Calculated properties

1. Y$_2$ScRh$_3$ (Cmmm, orthorhombic): GGA-PBEsol mean atomic volume 18.3 Å3/atom
2. TaRu, (010) film, about 10 Å thick, with Ni for the outermost Ru: HSE06 electronic DOS in a window of about ±0.2 eV centered on the Fermi energy 0.886 states/eV per atom